Calculated properties

## OH-terminated amorphous HfO<sub>2</sub> (6.7 OH nm⁻²), reaction HfCl4 → HfCl3* + Cl* at a full inhibitor layer of dichlorodimethylsilane (bound by SiMe2Cl2 + H* → SiC2H6Cl* + HCl; 3.3 per nm²), less one molecule per cell,, 1.19 nm² supercell
optB88-vdW//r2SCAN+rVV10 results
remark: not checked against measurements; an unconfirmed saddle; one patch of a glass that a learned potential made
transition-state energy (relative to the separated reactants): 0.08 eV
activation barrier (from the adsorbed state): 1.18 eV
shift of the transition-state energy by the inhibitor (inhibited less uninhibited surface, each at its best site): 2.08 eV

## bare TiN(100), Mo(CO)6 adsorbed on a full inhibitor layer of iodoethane (bound by EtI → C2H5* + I*; 1.7 per nm²), less one molecule per cell,, 1.78 nm² cell, gas at 10 Pa
transition-state theory on optB88-vdW//r2SCAN+rVV10 results
remark: not checked against measurements; its electronic state is in doubt; with estimated vibrations
log10 of the equilibrium fractional coverage by the intact molecule, ignoring reactions (250 °C): -2.6

## methylated a-SiO<sub>2</sub> (SiOCH model) with 2.8 Si-CH<sub>3</sub> and 1.4 OH per nm², reaction CoCp(CO)2 → Co(C5H5)(CO)* + CO (CoCp(CO)2 = dicarbonyl(cyclopentadienyl)cobalt) at a full inhibitor layer of acetic acid (bound by AcOH + OH* → C2H3O2* + H2O; 0.7 per nm²), surface cell area 1.45 nm², p = 10 Pa
transition-state theory on HSE06-D3(BJ)//r2SCAN+rVV10 results
remark: not checked against measurements; one patch of a glass that a learned potential made; the slab may have a lower form; with estimated vibrations
log10 of the rate constant of desorption of the gaseous product in s⁻¹ (250 °C): 12.8